First-principles data

cubic HfO2 in Fm-3m by DFT-r2SCAN -> total energy with respect to the Pbca structure 71.20 meV atom⁻¹
TiO2(B) in C2/m by Buckingham (force field) -> total energy with respect to the Pbca structure 95.04 meV atom⁻¹